Simulation summary

* Ge (Fd-3m, no. 227), periodically ordered alloy containing 1 Zn_Ge per 16 Ge lattice sites, neutral Ge15Zn supercell, space group F-43m, uniaxial tension along [111], all other stress components relaxed: r2SCAN meta-GGA distance between the Ge-Ge neighbours that the load stretches most (at 0% tensile strain) 2.469 Å, distance between the Ge-Ge neighbours that the load stretches most (at 1% tensile strain) 2.484 Å, distance between the Ge-Ge neighbours that the load stretches most (at 2.5% tensile strain) 2.505 Å, distance between the Ge-Ge neighbours that the load stretches most (at 5% tensile strain) 2.545 Å, distance between the Ge-Ge neighbours that the load stretches most (at 7.5% tensile strain) 2.591 Å, distance between the Ge-Ge neighbours that the load stretches most (at 10% tensile strain) 2.643 Å